Computed values

crystal; space group; case; theory; remark; calculated min. direct gap [eV]
RbScHgBr6; P312; -; LAK; -; 2.643
Rb2CdF4; I4/mmm; +0.8% biaxial strain in the (001) plane; hybrid DFT (HSE06); -; 6.984
ordered Ga0.5In0.5As0.5P0.25Sb0.25; No. 3; -; r2SCAN+SOC; doubtful: the gap is so narrow that the bands may be crossed or inverted; 0.029
MgZn2Se2Te; Imm2; -; hybrid DFT (HSE06); -; 2.151